First-principles data

HSE06@PBE gives the (11-20) surface of AgF2H [R-3m] (9.2 Å film) a computed band gap of 3.84 eV.

DD-r2SCANH gives ordered Al0.4Ga0.6P [Imm2, No. 44] a computed band gap of 2.46 eV.

hybrid DFT (HSE06) predicts that the (100) surface of Ag5Al4 [I4/mmm] (8.7 Å film) has a computed band gap of 0.00 eV.

r2SCAN+D3(BJ)-ATM predicts that the (100) surface of CaCuSn [P4/nmm] (11.1 Å film) has a computed band gap of 0.00 eV.